When wet-chemical Ge-Si bond oxidation in SiGe (GeH(SiH3)(OH)-SiH3 cluster) by aqueous H2O2 containing HF (1 mol dm⁻³ preassociated etchant, 3 further water molecules treated explicitly, oxidation in more than one elementary step) is calculated with PBE0-D3(BJ)/SMD//B3LYP-D4 (remark: this method missed its lab check; the change with temperature is unreliable; ωB97M-V's barriers for Ge and SiGe are far above those from measured etch rates), the log10 of the pseudo-first-order Eyring rate constant per bond in s⁻¹ at 80 °C and 1 mol/L preassociated etchant is 0.1.
When hydrolysis of the Ge–Si bond in the SiGe cluster model GeH2F-SiH3 by H2O in aqueous solution (direct mechanism in pure water, no adduct, 3 extra explicit H2O) is calculated with PBE0-D3(BJ)/SMD//B3LYP-D4 (remark: this method missed its lab check; the change with temperature is unreliable; ωB97M-V's barriers for Ge and SiGe are far above those from measured etch rates), the log10 of the pseudo-first-order Eyring rate constant per bond in s⁻¹ at 80 °C in pure water is -11.5 and the log10 of the pseudo-first-order Eyring rate constant per bond in s⁻¹ at 160 °C in pure water is -8.4.
When H3O⁺-mediated Si–N bond hydrolysis in SiF3–NHBH2 (SiBN cluster model) in aqueous solution (extra explicit waters: 3, etchant: 1 M, mechanism: associative) is calculated with DLPNO-CCSD(T)/CBS//B3LYP-D4 plus ωB97M-V/SMD solvation (remark: this method missed its lab check; the change with temperature is unreliable; probably too high, as the hydronium must stay beside the bond; ωB97M-V's Si-N barriers are far below those from measured etch rates), the decadic logarithm of the Eyring–Polanyi rate per bond in s⁻¹ at 80 °C with etchant at 1 mol dm⁻³ is -3.0 and the decadic logarithm of the Eyring–Polanyi rate per bond in s⁻¹ at 160 °C with etchant at 1 mol dm⁻³ is -1.8.
When SiGe cluster model Si(GeH3)3-H undergoing Si-H oxidation by H2SO5 in water (one-step oxidation by 1 molar preassociated etchant with 3 added explicit waters) is calculated with LC-ωPBE-D3(BJ)/SMD//B3LYP-D4 (remark: this method missed its lab check; the change with temperature is unreliable; B3LYP-D4 and ωB97M-V disagree, so the saddle may be misplaced), the log10 of the pseudo-first-order Eyring rate constant per bond in s⁻¹ at 80 °C and 1 mol/L preassociated etchant is -10.9 and the log10 of the pseudo-first-order Eyring rate constant per bond in s⁻¹ at 130 °C and 1 mol/L preassociated etchant is -9.1.
We ran r2SCAN-D4/SMD//B3LYP-D4 on hydrolysis of the Zr–O bond in the ZrO2 cluster model Zr(OH)3-OZr(OH)3 by H2O in aqueous solution (no added explicit water, 1 mol L⁻¹ etchant, hydrolytic cleavage path) (remark: this method missed its lab check; the change with temperature is unreliable; the metal has fewer neighbors than in many solids, so may react far more easily than its film; the metal may hold too few waters; ωB97M-V's barriers on metals are below measured ones; forms with a further bridge, which can be much lower, were left out) and found that its log10 of the pseudo-first-order Eyring rate constant per bond in s⁻¹ at 80 °C in pure water is 4.7 and its log10 of the pseudo-first-order Eyring rate constant per bond in s⁻¹ at 160 °C in pure water is 6.1.
When the aqueous cleavage of the Si-O bond of SiF3-OSiH3 (a cluster model of SiO2) by water (1 further explicit water, in pure water, associative path) is calculated with LC-ωPBE-D3(BJ)/SMD//B3LYP-D4 (remark: this method missed its lab check; the change with temperature is unreliable), the log10 of the pseudo-first-order Eyring rate constant per bond in s⁻¹ at 80 °C in pure water is 3.8 and the log10 of the pseudo-first-order Eyring rate constant per bond in s⁻¹ at 160 °C in pure water is 4.0.
We ran ωB97M-V/C-PCM//B3LYP-D4 on the breaking of the Hf-O bond by HCl(aq) in hafnium silicate modeled as the cluster HfF3-OSi(OH)3 (reactants plus 3 explicit H2O, preformed etchant complex conc. 1 M, incoming group attaches to the metal first) (remark: this method missed its lab check; the change with temperature is unreliable; the metal has fewer neighbors than in many solids, so may react far more easily than its film; the metal may hold too few waters; ωB97M-V's barriers on metals are below measured ones; forms with a further bridge, which can be much lower, were left out) and found that its log10 of the pseudo-first-order Eyring rate constant per bond in s⁻¹ at 80 °C and 1 mol/L preassociated etchant is 6.3.
We ran r2SCAN-D4/SMD//B3LYP-D4 on H3O⁺-mediated Si–N bond hydrolysis in SiF3–N(CH3)SiH3 (SiCN cluster model) in aqueous solution (extra explicit waters: 3, etchant: 1 M, mechanism: associative) (remark: this method missed its lab check; the change with temperature is unreliable; ωB97M-V's Si-N barriers are far below those from measured etch rates) and found that its decadic logarithm of the Eyring–Polanyi rate per bond in s⁻¹ at 80 °C with etchant at 1 mol dm⁻³ is 3.0 and its decadic logarithm of the Eyring–Polanyi rate per bond in s⁻¹ at 160 °C with etchant at 1 mol dm⁻³ is 3.1.
When the aqueous oxidation of the Si-H bond of SiH2(CH3)-H (a cluster model of hydrogen-rich SiC or SiCO) by H2O2 (extra explicit H2O: 3, etchant: 1 mol/L, mechanism: one-step oxidation) is calculated with r2SCAN-D4/SMD//B3LYP-D4 (remark: this method missed its lab check; the change with temperature is unreliable), the decadic logarithm of the Eyring–Polanyi rate per bond in s⁻¹ at 80 °C with etchant at 1 mol dm⁻³ is -4.0.
When peroxyacetic acid/HF oxidation of the Ge-Ge bond in Ge(GeH3)3-GeH3, a cluster model of germanium, in water (one-step oxidation by 1 molar preassociated etchant with 3 added explicit waters) is calculated with LC-ωPBE-D3(BJ)/SMD//B3LYP-D4 (remark: this method missed its lab check; the change with temperature is unreliable; B3LYP-D4 and ωB97M-V disagree, so the saddle may be misplaced; ωB97M-V's barriers for Ge and SiGe are far above those from measured etch rates), the log10 of the pseudo-first-order Eyring rate constant per bond in s⁻¹ at 80 °C and 1 mol/L preassociated etchant is -14.7.
We ran LC-ωPBE-D3(BJ)/SMD//B3LYP-D4 on the reaction of H2SO4 with In(OH)2(H2O)–PH2 (model compound for InP) that cleaves the In–P linkage in aqueous solution (reactants plus 3 explicit H2O, preformed etchant complex conc. 1 M, incoming group attaches to the metal first) (remark: this method missed its lab check; the change with temperature is unreliable; the metal has fewer neighbors than in many solids, so may react far more easily than its film; the metal may hold too few waters; ωB97M-V's barriers on metals are below measured ones) and found that its log10 of the pseudo-first-order Eyring rate constant per bond in s⁻¹ at 160 °C and 1 mol/L preassociated etchant is 4.5.
We ran PBE0-D3(BJ)/SMD//B3LYP-D4 on the Mo–N bond-breaking step in wet etching of surface-oxidized molybdenum nitride by aqueous HF with H3O⁺ (MoO2(OH)-NHMoO2OH cluster) (reactants plus 3 explicit H2O, preformed etchant complex conc. 1 M, incoming group attaches to the metal first) (remark: this method missed its lab check; the change with temperature is unreliable; the metal has fewer neighbors than in many solids, so may react far more easily than its film; the metal may hold too few waters; ωB97M-V's barriers on metals are below measured ones; forms with a further bridge, which can be much lower, were left out) and found that its log10 of the pseudo-first-order Eyring rate constant per bond in s⁻¹ at 80 °C and 1 mol/L preassociated etchant is 7.2.
When the aqueous oxidation of the Si-H bond of Si(SiH3)3-H (a cluster model of silicon) by H2O2 (1 further explicit water, etchant at 1 mol/L, multistep oxidation) is calculated with LC-ωPBE-D3(BJ)/SMD//B3LYP-D4 (remark: this method missed its lab check; the change with temperature is unreliable), the decadic logarithm of the Eyring–Polanyi rate per bond in s⁻¹ at 80 °C with etchant at 1 mol dm⁻³ is -14.8.
We ran LC-ωPBE-D3(BJ)/SMD//B3LYP-D4 on the aqueous cleavage of the Si-C bond of SiF3-CH=CH2 (a cluster model of a low-k film, as made or after a plasma) by acid hydrolysis with H3O⁺ (3 further explicit waters, etchant at 1 mol/L, associative path) (remark: this method missed its lab check; the change with temperature is unreliable; probably too high, as the hydronium must stay beside the bond) and found that its decadic logarithm of the Eyring–Polanyi rate per bond in s⁻¹ at 80 °C with etchant at 1 mol dm⁻³ is -10.6 and its decadic logarithm of the Eyring–Polanyi rate per bond in s⁻¹ at 160 °C with etchant at 1 mol dm⁻³ is -8.3.
We ran PBE0-D3(BJ)/SMD//B3LYP-D4 on OH⁻-induced rupture of the Si–F bond of Si(OH)3-F in aqueous media (1 extra explicit H2O, 1 M etchant, associative mechanism) (remark: this method missed its lab check; the change with temperature is unreliable; with so few waters the barrier may be far off) and found that its decadic logarithm of the Eyring–Polanyi rate per bond in s⁻¹ at 80 °C with etchant at 1 mol dm⁻³ is 5.5.
We ran r2SCAN-D4/SMD//B3LYP-D4 on HCl attack on a Ge(OH)F2-OSiH3 cluster representing oxidized SiGe with Ge–O bond rupture in aqueous medium (explicit solvation by 3 extra waters, 1 molar etchant in preassociated form, associative channel) (remark: this method missed its lab check; the change with temperature is unreliable; another path, with a much lower barrier, may be taken instead) and found that its log10 of the pseudo-first-order Eyring rate constant per bond in s⁻¹ at 80 °C and 1 mol/L preassociated etchant is 7.8.
When the aqueous cleavage of the Si-Si bond of SiH(SiH3)(OH)-SiH3 (a cluster model of silicon) by water (helped by NH3) (3 further explicit waters, etchant at 1 mol/L, associative path) is calculated with DLPNO-CCSD(T)/CBS//B3LYP-D4 plus ωB97M-V/SMD solvation (remark: this method missed its lab check; the change with temperature is unreliable), the decadic logarithm of the Eyring–Polanyi rate per bond in s⁻¹ at 80 °C with etchant at 1 mol dm⁻³ is 1.7.
We ran PBE0-D3(BJ)/SMD//B3LYP-D4 on the aqueous cleavage of the Zr-O bond of Zr(OSiH3)2(OH)-OSiH3 (a cluster model of a silicate of Zr) by HF with H3O⁺ (3 further explicit waters, etchant at 1 mol/L, its parts already together, a path on which the metal first binds the new group) (remark: this method missed its lab check; the change with temperature is unreliable; the metal has fewer neighbors than in many solids, so may react far more easily than its film; the metal may hold too few waters; ωB97M-V's barriers on metals are below measured ones; forms with a further bridge, which can be much lower, were left out) and found that its log10 of the pseudo-first-order Eyring rate constant per bond in s⁻¹ at 80 °C and 1 mol/L preassociated etchant is 6.9.
When the aqueous cleavage of the Ti-N bond of Ti(OH)3-NHTi(OH)3 (a cluster model of the oxidised surface of a nitride of Ti) by oxalic acid (3 additional explicit water molecules, 1 M etchant, pathway in which the metal first binds the incoming group) is calculated with PBE0-D3(BJ)/SMD//B3LYP-D4 (remark: this method missed its lab check; the change with temperature is unreliable; the metal has fewer neighbors than in many solids, so may react far more easily than its film; the metal may hold too few waters; ωB97M-V's barriers on metals are below measured ones; forms with a further bridge, which can be much lower, were left out), the decadic logarithm of the Eyring–Polanyi rate per bond in s⁻¹ at 80 °C with etchant at 1 mol dm⁻³ is 8.2.
When the oxidative attack of aqueous HO2⁻ on the Ge–Si bond of the GeH2F–SiH3 cluster model of SiGe (stepwise oxidative pathway, 1 M etchant, 3 added explicit waters) is calculated with DLPNO-CCSD(T)/CBS//B3LYP-D4 plus ωB97M-V/SMD solvation (remark: this method missed its lab check; the change with temperature is unreliable; counts from a minimum that may not be reached; ωB97M-V's barriers for Ge and SiGe are far above those from measured etch rates), the decadic logarithm of the Eyring–Polanyi rate per bond in s⁻¹ at 80 °C with etchant at 1 mol dm⁻³ is 7.9.
When the aqueous cleavage of the Si-N bond of SiF3-NHSiH3 (a cluster model of silicon nitride) by water (no further explicit waters, etchant at 1 mol/L, associative path) is calculated with ωB97M-V/C-PCM//B3LYP-D4 (remark: this method missed its lab check; the change with temperature is unreliable; ωB97M-V's Si-N barriers are far below those from measured etch rates), the log10 of the pseudo-first-order Eyring rate constant per bond in s⁻¹ at 80 °C in pure water is -3.3 and the log10 of the pseudo-first-order Eyring rate constant per bond in s⁻¹ at 160 °C in pure water is -1.2.
When the breaking of the Ta-O bond in a cluster model of Ta2O5, TaO(OH)2-OTaO(OH)2, on reaction with F⁻ in the aqueous phase (2 additional explicit water molecules, 1 M etchant, pathway in which the metal first binds the incoming group) is calculated with r2SCAN-D4/SMD//B3LYP-D4 (remark: this method missed its lab check; the change with temperature is unreliable; rough, as its top isn't a saddle; the metal has fewer neighbors than in many solids, so may react far more easily than its film; the metal may hold too few waters; ωB97M-V's barriers on metals are below measured ones; forms with a further bridge, which can be much lower, were left out), the decadic logarithm of the Eyring–Polanyi rate per bond in s⁻¹ at 80 °C with etchant at 1 mol dm⁻³ is 7.1.
We ran ωB97M-V/SMD//B3LYP-D4 on the cleavage of the Sc–O bond by aqueous HF2⁻ in the Sc(OH)F(H2O)-OSc(OH)2(H2O) cluster model of Sc2O3 (3 additional explicit water molecules, 1 M etchant, pathway in which the metal first binds the incoming group) (remark: this method missed its lab check; the metal has fewer neighbors than in many solids, so may react far more easily than its film; the metal may hold too few waters; ωB97M-V's barriers on metals are below measured ones; forms with a further bridge, which can be much lower, were left out) and found that its decadic logarithm of the Eyring–Polanyi rate per bond in s⁻¹ at 25 °C with etchant at 1 mol dm⁻³ is 3.5.
We ran PBE0-D3(BJ)/SMD//B3LYP-D4 on the cleavage of the Ge–O bond by aqueous HF2⁻ in the Ge(SiH3)3-OH cluster model of SiGe (extra explicit waters: 3, etchant: 1 M, mechanism: associative) (remark: this method missed its lab check; the change with temperature is unreliable) and found that its decadic logarithm of the Eyring–Polanyi rate per bond in s⁻¹ at 80 °C with etchant at 1 mol dm⁻³ is 3.8.
When the cleavage of the Si–Br bond in Si(SiH3)3–Br (a cluster model of halogen-etched silicon) by HF in aqueous solution (extra explicit waters: 6, etchant: 1 M, mechanism: associative) is calculated with ωB97M-V/C-PCM//B3LYP-D4 (remark: this method missed its lab check; the change with temperature is unreliable; rough, as its top isn't a saddle), the decadic logarithm of the Eyring–Polanyi rate per bond in s⁻¹ at 80 °C with etchant at 1 mol dm⁻³ is 4.5.
When Nb–N bond scission by HF(aq) in the NbO(OH)2-NHNbO(OH)2 cluster model of an oxidized Nb nitride surface (3 additional explicit water molecules, 1 M etchant, pathway in which the metal first binds the incoming group) is calculated with PBE0-D3(BJ)/SMD//B3LYP-D4 (remark: this method missed its lab check; the change with temperature is unreliable; the metal has fewer neighbors than in many solids, so may react far more easily than its film; the metal may hold too few waters; ωB97M-V's barriers on metals are below measured ones; forms with a further bridge, which can be much lower, were left out), the decadic logarithm of the Eyring–Polanyi rate per bond in s⁻¹ at 80 °C with etchant at 1 mol dm⁻³ is 8.9.
We ran LC-ωPBE-D3(BJ)/SMD//B3LYP-D4 on the aqueous cleavage of the Al-O bond of Al(OH)2(H2O)-OAl(OH)2(H2O) (a cluster model of Al2O3) by H2O2 (keeping its O-O bond) (3 further explicit waters, etchant at 1 mol/L, a path on which the metal first binds the new group) (remark: this method missed its lab check; the metal has fewer neighbors than in many solids, so may react far more easily than its film; the metal may hold too few waters; ωB97M-V's barriers on metals are below measured ones; forms with a further bridge, which can be much lower, were left out) and found that its decadic logarithm of the Eyring–Polanyi rate per bond in s⁻¹ at 25 °C with etchant at 1 mol dm⁻³ is 3.9.
When the B-O bond-breaking reaction in wet etching of borosilicate glass (modeled as a B(OH)2-OSi(OH)3 cluster) by aqueous HF2⁻ (extra explicit waters: 2, etchant: 1 M, mechanism: associative) is calculated with PBE0-D3(BJ)/SMD//B3LYP-D4 (remark: this method missed its lab check; the change with temperature is unreliable), the decadic logarithm of the Eyring–Polanyi rate per bond in s⁻¹ at 80 °C with etchant at 1 mol dm⁻³ is 4.6.
We ran PBE0-D3(BJ)/SMD//B3LYP-D4 on the aqueous cleavage of the Si-H bond of SiH3-H by F⁻ with NH4⁺ (3 further explicit waters, etchant at 1 mol/L, its parts already together, associative path) (remark: this method missed its lab check; the change with temperature is unreliable) and found that its log10 of the pseudo-first-order Eyring rate constant per bond in s⁻¹ at 80 °C and 1 mol/L preassociated etchant is -0.1.
When the aqueous cleavage of the Sn-O bond of Sn(OH)3-OGa(OH)2(H2O) (a cluster model of an oxide of In, Ga, Zn or Sn, such as IGZO or ITO) by HCl (3 further explicit waters, etchant at 1 mol/L, its parts already together, a path on which the metal first binds the new group) is calculated with LC-ωPBE-D3(BJ)/SMD//B3LYP-D4 (remark: this method missed its lab check; the metal has fewer neighbors than in many solids, so may react far more easily than its film; the metal may hold too few waters; ωB97M-V's barriers on metals are below measured ones; forms with a further bridge, which can be much lower, were left out), the log10 of the pseudo-first-order Eyring rate constant per bond in s⁻¹ at 25 °C and 1 mol/L preassociated etchant is 3.4.
When the aqueous cleavage of the Si-O bond of Si(C(CH3)3)(CH3)2-OSiH3 (a cluster model of a silylated oxide or low-k film) by OH⁻ (3 further explicit waters, etchant at 1 mol/L, associative path) is calculated with PBE0-D3(BJ)/SMD//B3LYP-D4 (remark: this method missed its lab check; the change with temperature is unreliable), the decadic logarithm of the Eyring–Polanyi rate per bond in s⁻¹ at 80 °C with etchant at 1 mol dm⁻³ is -3.5.
We ran r2SCAN-D4/SMD//B3LYP-D4 on the acidic hydrolysis of GeH3-H with H3O⁺ in aqueous solution (Ge–H bond scission) (adduct-free direct pathway, 1 M etchant, 3 added explicit waters) (remark: this method missed its lab check; the change with temperature is unreliable; ωB97M-V's barriers for Ge and SiGe are far above those from measured etch rates) and found that its decadic logarithm of the Eyring–Polanyi rate per bond in s⁻¹ at 80 °C with etchant at 1 mol dm⁻³ is -7.8 and its decadic logarithm of the Eyring–Polanyi rate per bond in s⁻¹ at 160 °C with etchant at 1 mol dm⁻³ is -5.3.